With HSE06, we obtain for Pd5Sn (Cmmm) a computed band gap of 0.00 eV.